Crystal & Space group & Case & Method & Result \\
\hline
TlFe2Cl6 & C2 & - & r2SCAN+U+rVV10 shifted to the HSE06 gap & index of refraction at 39° to the a-axis for a wavelength of 589 nm 1.93; refractive index (589 nm, 46° from c) 1.97; b-axis refractive index at 589 nm 2.02 \\
RhIrZnSn & F-43m & - & DFT-r2SCAN & unscreened Drude ħω_p 4.97 eV; energy of the lowest plasmon mode 18.27 eV; solar-weighted absorptance of an optically thick sample 46 %; visible light transmission (VLT) through a 10 nm film 26 %; mean imaginary part of the interband dielectric function from 800 to 2500 nm 22 \\
Ba3Cu11 & Immm & - & DFT-r2SCAN & abs. cross section per particle volume (small sphere in water, 400–700 nm) 24 μm²/μm³; abs. cross section per particle volume (small sphere in water, 700–1350 nm) 5.5 μm²/μm³ \\
Sr2VO3(PO4) & Cm & - & DFT-r2SCAN & electron effective mass m* 8.90 m₀ \\
Li2TlMnCl6 & P-1 & - & r2SCAN+U+rVV10 & hole effective mass at 12° from [1−11] 0.51 m₀; hole effective mass at 11° from [110] 1.6 m₀; hole effective mass at 25° from [1−1−1] 2.5 m₀ \\
AgMgSn2Te4 & P2/m & - & r2SCAN+rVV10 & partial DOS of Ag 4d states at E_F per eV and Ag atom 0.066; partial DOS of Sn 5s states at E_F per eV and Sn atom 0.16; partial DOS of Sn 5p states at E_F per eV and Sn atom 0.054; partial DOS of Te 5s states at E_F per eV and Te atom 0.007; partial DOS of Te 5p states at E_F per eV and Te atom 0.24 \\
Co2ZrSn & P63/mmc & - & DFT-r2SCAN & average Bader charge of Co -0.68 e; average Bader charge of Zr 1.55 e; average Bader charge of Sn -0.18 e \\
MnPd5S & P4/mmm & - & DFT-r2SCAN & Pd–S nearest-neighbor distance 2.45 Å; Mn–Pd nearest-neighbor distance 2.78 Å; Pd–Pd nearest-neighbor distance 2.78 Å \\
La3AsS2 & Immm & - & r2SCAN+rVV10 & zz component of the As electric-field-gradient tensor in its principal axis system -0.90 ×10²¹ V/m²; (V_xx − V_yy)/V_zz at the As site 0.31; magnitude of the As quadrupole coupling constant 6.76 MHz; highest zero-field quadrupole resonance frequency of the As nuclei 3.43 MHz; zz component of the S electric-field-gradient tensor in its principal axis system -0.25 ×10²¹ V/m²; (V_xx − V_yy)/V_zz at the S site 0.19 \\
Gd5As2O10I & C2/m & - & r2SCAN shifted to the HSE06 gap & refractive index (589 nm, 3° from c) 2.11; b-axis refractive index at 589 nm 2.16; refractive index at 589 nm nearly normal to the bc plane 2.19 \\
BaIr2GaAs & I4mm & Ir-193 Mossbauer data & DFT-r2SCAN & chemical isomer shift of Ir relative to iridium metal -0.75 mm/s \\
ErSi2 & Cmcm & - & DFT-r2SCAN & mean imaginary part of the interband dielectric function from 800 to 2500 nm 22 \\
Y5CuAu4 & P4/mmm & - & DFT-r2SCAN & average QTAIM atomic volume of Y 15.8 Å^3; average QTAIM atomic volume of Cu 25.4 Å^3; average QTAIM atomic volume of Au 30.4 Å^3 \\
Hf7TiO16 & P1 & - & DFT-r2SCAN & C45 25.6 GPa; C46 2.4 GPa; C56 -0.6 GPa \\
Hf3Cu4Zn2 & C2/m & - & DFT-r2SCAN & modulus of elasticity in shear 36.5 GPa; elastic modulus 99.3 GPa; Poisson ratio 0.36; mass density 11.1 g/cm3; inverse volume compressibility 102 GPa; universal elastic anisotropy index 3.7 \\
GdBr2Cl & C2/m & - & r2SCAN+rVV10 & T_N 3.0 K; T_MFA 7.1 K; paramagnetic Curie–Weiss temperature -7.3 K; magnon bandwidth 0.52 meV; max. magnon speed 0.23 km s⁻¹; minimum spin-wave velocity 0.04 km s⁻¹ \\